the gas-phase ligand exchange Ir(cod)Cp + AlCl3 → Ir(cod)Cl + AlCpCl2 (cod: 1,5-cyclooctadiene) was studied in collision-limit rate theory on ωB97M-V//ωB97X-D3(BJ) (remark: not checked against measurements; no saddle was found, and the real rate may be far lower; one step's saddle wasn't found in DFT), where its log10 of an upper bound on the reaction probability per collision (100 °C, high-pressure limit) equals -20.8, its log10 of an upper bound on the reaction probability per collision (200 °C, high-pressure limit) equals -16.0, its log10 of an upper bound on the reaction probability per collision (300 °C, high-pressure limit) equals -12.9 and its log10 of an upper bound on the reaction probability per collision (400 °C, high-pressure limit) equals -10.8.

the gas-phase reaction RhCl(PF3)2 + H2O2 → Rh(OOH)(PF3)2 + HCl was studied in collision-limit rate theory on ωB97M-V//ωB97X-D3(BJ) (remark: this method missed its lab check on rates; no saddle was found, and the real rate may be far lower), where its log10 of an upper bound on the reaction probability per collision (100 °C, high-pressure limit) equals -5.2, its log10 of an upper bound on the reaction probability per collision (200 °C, high-pressure limit) equals -4.4, its log10 of an upper bound on the reaction probability per collision (300 °C, high-pressure limit) equals -3.8 and its log10 of an upper bound on the reaction probability per collision (400 °C, high-pressure limit) equals -3.4.

Within collision-limit rate theory on ωB97M-V//ωB97X-D3(BJ), the gas-phase conversion of AlF<sub>3</sub> to Al(CH<sub>3</sub>S)F<sub>2</sub> via protonolysis by CH<sub>3</sub>SH with release of HF (remark: this method missed its lab check on rates; no saddle was found, and the real rate may be far lower) is found to have a log10 of an upper bound on the reaction probability per collision (100 °C, high-pressure limit) of -10.3, a log10 of an upper bound on the reaction probability per collision (200 °C, high-pressure limit) of -8.2, a log10 of an upper bound on the reaction probability per collision (300 °C, high-pressure limit) of -6.8 and a log10 of an upper bound on the reaction probability per collision (400 °C, high-pressure limit) of -5.9.

Within collision-limit rate theory on ωB97M-V//ωB97X-D3(BJ), the gas-phase conversion of TiH<sub>3</sub>I to TiH<sub>4</sub> via protonolysis by H<sub>2</sub> with release of HI (remark: this method missed its lab check on rates; no saddle was found, and the real rate may be far lower) is found to have a log10 of an upper bound on the reaction probability per collision (100 °C, high-pressure limit) of -24.7, a log10 of an upper bound on the reaction probability per collision (200 °C, high-pressure limit) of -19.6, a log10 of an upper bound on the reaction probability per collision (300 °C, high-pressure limit) of -16.3 and a log10 of an upper bound on the reaction probability per collision (400 °C, high-pressure limit) of -13.9.

Within collision-limit rate theory on ωB97M-V//ωB97X-D3(BJ), the gas-phase protolysis NiCl2 + CH3SH → Ni(CH3S)Cl + HCl (remark: this method missed its lab check on rates; no saddle was found, and the real rate may be far lower) is found to have a log10 of an upper bound on the reaction probability per collision (100 °C, high-pressure limit) of -4.7, a log10 of an upper bound on the reaction probability per collision (200 °C, high-pressure limit) of -3.7, a log10 of an upper bound on the reaction probability per collision (300 °C, high-pressure limit) of -3.0 and a log10 of an upper bound on the reaction probability per collision (400 °C, high-pressure limit) of -2.5.